Simulation summary

According to r²SCAN on HSE06 geometries, carbon at the nitrogen position complexed with yttrium at the aluminum position in w-AlN (charge 0, spin 1/2, about C3v symmetry, nucleus: Al with 4 N at 1.88 to 1.89 Å, 4.19 Å from the atom with the most spin, mean of 6 alike) (remark: the isotropic part lacks core polarization) has an isotropic hyperfine parameter a for ²⁷Al of 0.95 MHz and a ²⁷Al dipolar hyperfine coupling b (A<sub>∥</sub> = a<sub>iso</sub> + 2b) of 0.53 MHz.

According to r²SCAN on HSE06 geometries, mercury at the aluminum position in α-Al<sub>2</sub>O<sub>3</sub> in R-3c, No. 167 (charge +1, spin 1, about C3 symmetry, nucleus: Al with 6 O at 1.84 to 1.98 Å, 3.27 Å from the atom with the most spin, mean of 3 alike) (remark: the isotropic part lacks core polarization) has an isotropic hyperfine parameter a for ²⁷Al of -3.41 MHz and a ²⁷Al dipolar hyperfine coupling b (A<sub>∥</sub> = a<sub>iso</sub> + 2b) of 0.32 MHz.